Computed values

H at an interstitial site in low-density amorphous InGaZnO4, ρ = 5.24 g cm⁻³, E_F at the CBM, referenced to ½H2
functional: DFT-r2SCAN
remark: a learned potential made the glass; not checked against measurements
formation energy spread (1σ) over sites at charge +1: 0.21 eV
σ(E_form) over sites (q = -1, hydride only at q = -1): 0.28 eV